Simulation summary

| Compound | Symmetry | Theory | Result |
|---|---|---|---|
| Sr2Al2Si3 | C2/m | r2SCAN meta-GGA | 11 component of the elastic stiffness tensor in Voigt notation 106 GPa; 12 component of the elastic stiffness tensor in Voigt notation 24.6 GPa; 13 component of the elastic stiffness tensor in Voigt notation 27.9 GPa; 22 component of the elastic stiffness tensor in Voigt notation 94.6 GPa; 23 component of the elastic stiffness tensor in Voigt notation 40.5 GPa; 33 component of the elastic stiffness tensor in Voigt notation 101 GPa |
| orthorhombic CoFe₃ | No. 71 | r2SCAN meta-GGA | 44 component of the elastic stiffness tensor in Voigt notation 67.4 GPa; 55 component of the elastic stiffness tensor in Voigt notation 119 GPa; 66 component of the elastic stiffness tensor in Voigt notation 145 GPa |